Simulation summary

Co at the Σ11 (113)[1-10] symmetric tilt grain boundary in fcc Rh (substituting on the most open Rh site, one solute atom per 0.84 nm²) was studied in r²SCAN (remark: this method missed its lab check), where its solute segregation energy, referenced to a substitutional site in bulk Rh (negative values favour segregation) equals 0.07 eV.